First-principles data

r²SCAN+rVV10 run on tetragonal K₇O₂Cl₃ [#139] finished: electron effective mass m* = 0.51 m₀
r²SCAN+rVV10 run on monoclinic LiBaUSe₃ [#11] finished: magnitude of the Ba quadrupole coupling constant = 13.5 MHz, highest Ba NQR frequency = 7.05 MHz
r²SCAN+U run on triclinic W₂(HPO₄)₃(PO₄) [#1] finished: Curie temp. = 9.8 K, mean-field ordering temperature = 15 K, Weiss constant θ = 15 K, spin wave (SW) bandwidth WSW = 11 meV, spin-wave stiffness = 20 meV Å², exchange constant A = 0.08 pJ/m
r2SCAN meta-GGA run on orthorhombic CaYPtCu [#38] finished: 4d orbital population per Y atom (occupied states) = 2.1, normalized first moment of the occupied Y 4d projected density of states about EF = -2.42 eV, 5d orbital population per Pt atom (occupied states) = 9.2, normalized first moment of the occupied Pt 5d projected density of states about EF = -3.46 eV, 3d orbital population per Cu atom (occupied states) = 9.8, normalized first moment of the occupied Cu 3d projected density of states about EF = -3.06 eV
r²SCAN+rVV10 run on triclinic C₁₃H₁₀CrO₅ [#2] finished: density of states effective mass for electrons = 13 m₀, effective density of states in the conduction band at 300 K = 1.2e+21 cm^-3, ΔE to next CB = 0.00 eV, hole density-of-states effective mass = 16 m₀, effective DOS Nv (T = 300 K) = 1.6e+21 cm^-3, ΔE(VB1–VB2) = 0.04 eV
r2SCAN meta-GGA run on Mg17Zn11Si [Cm] finished: average Bader volume of Mg = 7.8 Å³, average Bader volume of Zn = 32.7 Å³, average Bader volume of Si = 34.3 Å³
r²SCAN+U shifted to the HSE06 gap run on triclinic In₂CrF₅ [#2] finished: computed absorption edge offset above Eg = 0.23 eV, optical absorption edge at 10 μm⁻¹ (direct transitions only) = 3.02 eV, 589 nm absorption coefficient due to k-conserving transitions = 0.84 per μm, η_max of an ideal 0.5 μm thick solar cell (direct transitions only) = 18.7 %
r²SCAN+rVV10 run on Sr3LaTe4 [Cmmm] finished: optical reflectivity R at 450 nm = 22 %, optical reflectivity R at 550 nm = 16 %, optical reflectivity R at 633 nm = 13 %, optical reflectivity R at 650 nm = 12 %